DFT results

RPBE ΔSCF on r2SCAN+rVV10 geometries run on pristine molybdenum (110) substrate, Cl atom (bonded to W, and to 3 Mo of the surface; one of 2 alike) of intact adsorbed WOCl4, at a coverage of 0.89/nm² (remark: its lab check passed, but had no case like this; partly dissociated, with a bond stretched by over 18%; at best metastable, as a reacted form is lower) finished: BE(Cl 2p3/2) relative to the Fermi edge with single-line experimental calibration = 199.49 eV
DFT-r2SCAN run on monoclinic gallia, complex of a substitutional Sn impurity at the Ga site and an O monovacancy (Sn_Ga–V_O), CN(Ga site) = 4 O at 1.84 Å on average, CN(O site) = 3 Ga at 1.91 Å on average, total moment 1 μ_B in the +2 charge state and 0 μ_B in the +1 charge state, using the metastable structure of the +2 charge state (remark: one charge is never the lowest (negative U); the pair isn't bound at some charges; the host also self-traps holes; such barriers missed their lab check, and real ones can be far lower) finished: classical barrier for hole capture at charge state +1 (configuration-coordinate diagram) = 0.07 eV, Marcus barrier for valence-band hole capture by the +1 charge state = 0.07 eV
LDA on r2SCAN+rVV10 geometries run on Pca2_1 Hf0.5Zr0.5O2(001) ferroelectric capacitor with RuAl(110) top and bottom electrodes in short circuit, 8 cation planes thick, ordered alloy, CsCl-type RuAl strained to fit the film, abrupt single-domain model, polarization counted from cubic fluorite, with 1/2 N added for each outermost cation at its top interface (remark: not checked against measurements) finished: difference in electron barrier height averaged over both contacts (upward minus downward polarisation) = -0.20 eV, energy of the up-polarized state relative to the down-polarized state = -0.33 J m-2
optB86b-vdW on r2SCAN geometries run on trinickel silicide in Pm-3m, substitutional Re impurity at the Ni site (Re_Ni), rich limits from the elemental reference phases or the onset of spontaneous vacancy formation, neglecting secondary compound phases (remark: not checked against measurements) finished: Re impurity formation energy in the Ni-rich limit, referenced to bulk Re = 1.62 eV, Re impurity formation energy in the Si-rich limit, referenced to bulk Re = 1.02 eV
DFT-PBEsol run on W self-diffusion along the coherent interface of W(001) with TiN(001), matched at 1:1 surface cells, rotated by 0°, TiN strained by 5.9% and 5.9% (remark: the same calculation in r2SCAN missed its lab check; an idealized interface) finished: V_W migration barrier along [010] = 2.38 eV, V_W migration barrier along [-100] = 2.38 eV, energy barrier for migration of tungsten self-interstitials parallel to [010] = 1.39 eV, energy barrier for migration of tungsten self-interstitials parallel to [-100] = 1.39 eV
DFT-r2SCAN run on amorphous In-Ga oxide (In:Ga = 1:1), O atom (bonded to 1 In and 3 Ga; 3.67 Å from the defect) at interstitial H (charge -1; as a hydroxyl; nearest metals Ga at 2.5 Å, In at 2.5 Å, In at 2.7 Å, In at 2.7 Å and In at 2.8 Å) (remark: such values missed their lab check; a learned potential made the glass; it may ionize in a larger cell; metals trap two of the electrons, and in HSE06 such forms are almost never as stable as charge +1; includes a lasting rearrangement of the glass) finished: ¹⁷O NMR quadrupolar coupling parameter C_Q = 3.74 MHz, electric-field-gradient (EFG) asymmetry η = 0.12
RPBE ΔSCF on r2SCAN+rVV10 geometries run on Ir(111), with a quarter layer of O in fcc hollows (2×2), Cl atom (bonded to Sn; one of 2 alike) of intact adsorbed SnCl4, coverage 0.98 per nm² (remark: its lab check passed, but had no case like this; at best metastable, as a reacted form is lower) finished: BE(Cl 2p3/2) relative to the Fermi edge with single-line experimental calibration = 197.81 eV
DFT-r2SCAN run on PtAl2 in Fm-3m, W migration by the vacancy mechanism, on Al's site, paired with a vacancy of Al (remark: not checked against measurements; activation energies built on it missed their lab check) finished: Em (3D) = 1.69 eV, highest transition-state energy among the impurity hops, referenced to the ground-state impurity–vacancy complex = 1.69 eV